Calculated properties

Crystal & Case & Theory & WBI(Au–NH3) \\
\hline
aqueous [Au(NH3)2]⁺ ion & linear, singlet & ωB97M-V/SMD//B3LYP-D4 with no outer waters & 0.41 \\